Computed values

With HSE06+D3, we obtain for a sheet of InClBr2 (C2) (2 layers) an energy of cleavage of 0.13 J/m^2.